- La6Si2AsTe3 (space group C2/m): r²SCAN+rVV10 elastic tensor component C11 137 GPa, elastic tensor component C12 19.8 GPa, elastic tensor component C13 25.6 GPa, elastic tensor component C22 107 GPa, elastic tensor component C23 57.1 GPa, elastic tensor component C33 100 GPa
- HfTi4Ni (space group P4/mmm, #123): r2SCAN meta-GGA electric field gradient (EFG) Vzz at hafnium nuclei -8.28 ×10²¹ V/m², ηQ(Hf) 0.00, magnitude of CQ(Hf) 675 MHz, Hf NQR frequency ν_NQR (highest line) 145 MHz, electric field gradient (EFG) Vzz at nickel nuclei -2.41 ×10²¹ V/m², ηQ(Ni) 0.00
- ScPt6Sb (space group P4/mmm, #123): r2SCAN meta-GGA R(450 nm) 59 %, R(550 nm) 57 %, R(633 nm) 56 %, R(650 nm) 55 %
- MoCoRh2 (space group Cmcm): r2SCAN meta-GGA elastic tensor component C11 493 GPa, elastic tensor component C12 150 GPa, elastic tensor component C13 133 GPa, elastic tensor component C22 432 GPa, elastic tensor component C23 188 GPa, elastic tensor component C33 469 GPa
- Zr3NiPt2ZnIn2 (space group Amm2): r2SCAN meta-GGA real part of the relative permittivity at 633 nm 5.3, imaginary part of the dielectric function at 633 nm 27
- sodium hexachloromolybdate(III) (Na3MoCl6) (space group P-31c, #163): r²SCAN+U+rVV10 shifted to the HSE06 gap long-wavelength refractive index 1.74, electronic dielectric constant 3.04, index of refraction n for 589 nm light 1.78, long-wavelength birefringence 0.013, birefringence (λ = 589 nm) 0.015, reciprocal dispersive power 29 [experiment: refractive index 1.662 (single crystal, greatest principal value, grain section value)]
- SrCaMnTiO6 (space group P21, #4): r²SCAN+U average QTAIM charge of Sr 1.61 e, average QTAIM charge of Ca 1.62 e, average QTAIM charge of Mn 2.03 e, average QTAIM charge of Ti 2.36 e, average QTAIM charge of O -1.27 e
- Y5NiAg4 (space group P4/mmm, #123): r2SCAN meta-GGA CIE L* 71, CIE a* 5, b* value 8, colour coordinate C* (CIELAB) 10
- M'-terbium tantalate: r2SCAN meta-GGA (remark: 4f levels left out) distance to the convex hull 0.0 meV per atom, mass density 9.05 g/cm³, DFT+SOC formation energy -3.559 eV per atom
- Ca6Rh2Ag (space group Immm, #71): r2SCAN meta-GGA net spin moment 0.06 Bohr magnetons per atom
- LaHCl2 (space group R3m, #160): r²SCAN+SOC hole-band spin splitting 3 meV, spin-splitting energy ΔE (CB) 17 meV
- Ti5Al2Sn (space group I4/mmm, #139): r2SCAN meta-GGA calculated VBM–CBM gap 0.00 eV
- ScSi3 (space group Cmcm, #63): r2SCAN meta-GGA Sc 3d projected DOS at the Fermi level (states/eV per Sc atom) 0.44, Si 3p projected DOS at the Fermi level (states/eV per Si atom) 0.21
- YBi2F11 (space group Ibam, #72): r2SCAN meta-GGA enthalpy of formation -2.80 eV per atom
- Ag2Ti4O9 (space group C2/m, #12): r²SCAN shifted to the HSE06 gap RI at 589 nm (along b) 2.26, 589 nm refractive index for polarization 39° off the c-axis 2.30, 589 nm refractive index along an indicatrix axis inclined at 19° to a 2.35
- Y2PtGe6 (space group Amm2, #38): r2SCAN meta-GGA shortest Pt–Ge bond length 2.41 Å, dNN(Ge–Ge) 2.47 Å, shortest Y–Ge bond length 3.01 Å
- CuAmOTe (space group P4/nmm, #129): r2SCAN meta-GGA ωp 1.50 eV, r.m.s. Fermi speed 1.82 ×10⁵ m/s, ρ·λ 47.5 ×10⁻¹⁶ Ω m², ħω_p,min 0.58 eV, largest principal plasma frequency 1.79 eV, electrical resistivity times electron mean free path (ρ·λ) for transport along the best axis 34.9 ×10⁻¹⁶ Ω m²
- Y2Cu2Al3 (space group C2/m, #12): r2SCAN meta-GGA maximum ρλ over the transport axes 28.1 ×10⁻¹⁶ Ω m²
- Fe6ZnAl (space group Amm2, #38): r2SCAN meta-GGA Zn magnetic moment -0.08 μ_B, Al magnetic moment -0.14 μ_B
- Ca2Sc4P3O2 (space group I4/mmm, #139): r2SCAN meta-GGA average QTAIM charge of Ca 1.43 e, average QTAIM charge of Sc 1.59 e, average QTAIM charge of P -2.08 e, average QTAIM charge of O -1.49 e
- MgHfCo2 (space group P4/mmm, #123): r2SCAN meta-GGA absolute local spin moment on Co including SOC 1.11 μ_B
- C8H20Cl4N2Pb (space group P21/c): r²SCAN+rVV10 me* 0.63 m₀
- SrCu(OH)4·H2O (space group P2/c, #13): r2SCAN meta-GGA shortest O–H bond length 0.96 Å, shortest Cu–O bond length 1.92 Å, shortest Sr–O bond length 2.55 Å
- Ag3MnI2F6 (space group C2/m, #12): r²SCAN+U average QTAIM charge of Ag 0.64 e, average QTAIM charge of Mn 2.25 e, average QTAIM charge of I -0.06 e, average QTAIM charge of F -0.67 e